According to r2SCAN, KAg₃Mn(CN)₆ [#149] has a calculated density of 2.93 g/cm^3, an energy above the convex hull of competing phases of 296 meV per atom and a cohesive energy of 4.99 eV atom⁻¹.

According to r2SCAN, V2TeCl2 [P63/mmc] has a ΔHf of -1.19 eV atom⁻¹.